Calculated properties

band alignment in G0W0 (on r2SCAN's bands) predicts that ordered Mg0.6Hg0.4Se (001) in I-4m2 has an ionisation potential of the most stable crystal face from one-shot GW of 6.52 eV and a depth of the G0W0 quasiparticle conduction band edge below the vacuum level of 4.80 eV. r²SCAN gives NaY2CuSe4 in Cmcm a mean atomic volume of 24.3 Å³ per atom. r²SCAN predicts that Al1 Ba1 Ca1 O6 Ta1 in F-43m has a B_0 of 177 GPa. Experimentally, MgIn2S4 (spinel, Fd-3m) has a density of 4.132 g/cm³ (X-ray density). r2SCAN+rVV10 gives MgIn2S4 in Imma a mass density of 4.12 g/cm³, a formation energy ΔE_cp relative to the most competing phases of -7 meV per atom and a cohesive energy of 3.83 eV/atom. r2SCAN+rVV10 gives ZnCrO4 (zinc chromate(VI)) in Cmcm a mean atomic volume of 11.7 Å³ per atom. r²SCAN gives Tl10Sr9O14 in C2/m a mass density of 7.49 g/cm³, a formation energy ΔE_cp relative to the most competing phases of 20 meV per atom and a cohesive energy of 4.26 eV/atom. r²SCAN predicts that (NH4)3NaSn4F12 in P1 has a B_0 of 17 GPa. r²SCAN gives perovskite CaOsO3 (101) a surface energy per unit area of 1.44 J/m2. PBEsol predicts that BaAgB3O6 in C2221 has a mass density of 4.40 g/cm³ and a formation energy ΔE_cp relative to the most competing phases of 107 meV per atom. r²SCAN predicts that the (101) face of AcRu2Ge2 (actinium ruthenium germanide) in P4/nmm has an electron work function of 3.10 eV. r²SCAN predicts that ordered Hf0.75Zr0.25O2 in P-1 has a mass density of 9.03 g/cm³, a formation energy ΔE_cp relative to the most competing phases of 1 meV per atom and a cohesive energy of 7.77 eV/atom. r²SCAN predicts that Al5 Cs2 Ir12 Sb2 Zr9 in P-4m2 has an E_form of -0.87 eV/atom.